| Formula | Method | Remark | Result |
|---|---|---|---|
| NbAs2(20-1)/ZrSi2(001), lattice match 3 | r²SCAN+rVV10 | - | work of separation 1.88 J m⁻²; minimum distance across the interface d_min 2.32 angstrom; CPD 0.635 eV |
| I4/mmm In(001) on I-42m NiSi3P4(100) | r²SCAN+rVV10 | - | minimum distance across the interface d_min 2.58 angstrom; interface dipole -0.888 eV |
| P4/mmm TaRu(101) on P-3m1 Hf2N2S(0001) | r²SCAN+rVV10 | this method failed a lab check: work of separation | work of separation 2.99 J m⁻² |
| film of Mo(110) on rock salt-type SrO(001) | r²SCAN+rVV10 | this method failed a lab check: a work of adhesion's change between two substrates | work of separation 1.20 J m⁻²; adhesion work (no more than twice the surface energy of the metal) 1.20 J m⁻²; angle of contact 130 degrees |
| AlAs/AlxGa1−xAs (x = 0.25) heterostructure, pseudomorphic on GaAs(001) | HSE06 + spin-orbit coupling | - | ΔEc (Al0.25Ga0.75As relative to AlAs) 0.0933 eV; ΔEv (AlAs relative to Al0.25Ga0.75As) -0.441 eV; calculated band gap of AlAs 1.97 eV; calculated band gap of Al0.25Ga0.75As 1.62 eV |
| Pt3Te4(0001)/BaCu2S2(101) | r²SCAN+rVV10 | this method failed a lab check: work of separation | work of separation 0.666 J m⁻² |
| monolayer PtSe2 on RuO2(110) | r²SCAN+rVV10 with HSE06 band edges | this method failed a lab check: a barrier's change between two contacts, against spectra | electron Schottky barrier 1.17 eV; hole Schottky barrier 0.575 eV |
| BP(111)B/InGaO3(0001), lattice match 2 | r²SCAN+rVV10 with HSE06 band edges | - | ΔEv (BP relative to InGaO3) 3.20 eV; ΔEc (BP relative to InGaO3) 1.86 eV |